DFT results

When the hcp Ru Σ13 (31-40)[0001] symmetric tilt grain boundary containing Co (one solute atom per 0.83 nm²) is calculated with DFT-r2SCAN (remark: not checked against measurements; the host has moments that may be an artifact), the free-surface segregation energy from a substitutional site in bulk Ru (negative if bound) (solute left where the cleavage finds it) is -0.71 eV.